Compound; Case; Functional; Remark; Result
a-SiO₂ terminated by OH at an areal density of 4.1 nm⁻²; "band of the Si-O stretch of OH bonded to Si (mixed with the motion of the slab's own bonds; the lower in wavenumber of 2 such; one mode per cell) at the reacting site before the step O-SiHCl2* + H2O → O-SiHCl(OH)* + HCl (earlier: SiHCl3 binds at O-H and loses Cl as HCl), slab model with a cell area of 1.5 nm²"; r2SCAN+rVV10; "not checked against measurements; one small patch, and a learned potential made the glass"; IR intensity per cell with the field normal to the surface 20 km/mol
β-Si3N4(0001) with 6.0 NH2 and 6.0 NH per nm²; band of the rock of NH2 bonded to Si (one mode per cell) at the reacting site after the step N-H* + SiH3(NiPr2) → N-SiH3* + HNiPr2, 1.5 nm² cell; PBEsol; "not checked against measurements; the product may have lower forms; less sure, as it couples to atoms that were held; rough, from few k-points"; infrared intensity per cell, sum of the two in-plane polarizations 37 km/mol
H-terminated Si(110) (apart from the reaction site); band of the Si-H stretch of SiH bonded to three Si (3 modes per cell) at the reacting site after the step PH3(g) → PH2* + H* (at two bonded surface atoms (bare Si and bare Si)), slab model with a cell area of 1.3 nm²; PBEsol; "not checked against measurements; the product may have lower forms; rough, from few k-points"; infrared intensity per cell, sum of the two in-plane polarizations 250 km/mol
OH-terminated monoclinic HfO₂(001) (7.6 bridging OH nm⁻²); "band of the bend of OH bonded to three Hf (mixed with the bend of OH bonded to two Hf; antisymmetric Hf-O stretch of O bonded to three Hf; the lower in wavenumber of 2 such; one mode per cell) at the reacting site after the step O-H* + HfCl4 → O-HfCl3* + HCl, slab model with a cell area of 1.1 nm²"; r2SCAN+rVV10; "not checked against measurements; the product may have lower forms; less sure, as it couples to atoms that were held"; IR intensity per cell with the field normal to the surface 0.0 km/mol